{"compound": "CaGa2Ge2Sr2", "space_group": "Immm, No. 71", "method": "r2SCAN meta-GGA", "mean Bader charge on strontium atoms [e]": 1.31, "mean Bader charge on calcium atoms [e]": 1.40, "mean Bader charge on gallium atoms [e]": -0.54, "mean Bader charge on germanium atoms [e]": -1.47}
{"compound": "NbCuZnAl", "space_group": "Pmmm", "method": "r2SCAN meta-GGA", "mean Bader charge on niobium atoms [e]": 0.43, "mean Bader charge on copper atoms [e]": -0.67, "mean Bader charge on zinc atoms [e]": -0.42, "mean Bader charge on aluminum atoms [e]": 0.66}
{"compound": "NiO6Sr3Zn", "space_group": "R-3c, No. 167", "method": "r2SCAN+U", "mean Bader charge on strontium atoms [e]": 1.59, "mean Bader charge on zinc atoms [e]": 1.27, "mean Bader charge on nickel atoms [e]": 1.48, "mean Bader charge on oxygen atoms [e]": -1.25}
{"compound": "PbGa2UBr8", "space_group": "P2/m", "method": "r2SCAN+U", "mean Bader charge on lead atoms [e]": 1.23, "mean Bader charge on gallium atoms [e]": 0.71, "mean Bader charge on uranium atoms [e]": 2.24, "mean Bader charge on bromine atoms [e]": -0.61}
{"compound": "NiSiZn", "space_group": "Pnma, No. 62", "method": "r2SCAN meta-GGA", "mean Bader charge on nickel atoms [e]": -0.58, "mean Bader charge on zinc atoms [e]": 0.39, "mean Bader charge on silicon atoms [e]": 0.19}
{"compound": "C8H10Cl2O2Ru", "space_group": "P-1", "method": "r2SCAN+rVV10", "mean Bader charge on ruthenium atoms [e]": 0.97, "mean Bader charge on hydrogen atoms [e]": 0.14, "mean Bader charge on carbon atoms [e]": 0.13, "mean Bader charge on oxygen atoms [e]": -1.16, "mean Bader charge on chlorine atoms [e]": -0.57}
{"compound": "TlBa2MnCl8", "space_group": "P-1", "method": "r2SCAN+U+rVV10", "mean Bader charge on thallium atoms [e]": 0.80, "mean Bader charge on barium atoms [e]": 1.62, "mean Bader charge on manganese atoms [e]": 1.59, "mean Bader charge on chlorine atoms [e]": -0.70}
{"compound": "Cl6SnZr", "space_group": "P-31c, No. 163", "method": "r2SCAN+rVV10", "mean Bader charge on zirconium atoms [e]": 2.42, "mean Bader charge on tin atoms [e]": 1.39, "mean Bader charge on chlorine atoms [e]": -0.64}